Calculated properties

DFT (r2SCAN) run on an O vacancy with added OH near the interface of nitrided SiO2 on the polar faces of 4H-SiC, 0.9 Å into the amorphous SiO2 from interface 1, the Si face, (0001), of 4H-SiC against nitrided SiO2 (remark: one site in one model; shallow levels aren't counted; a lower structure may be missing) finished: stable charge state q for all Fermi levels in the 4H-SiC gap = 1 e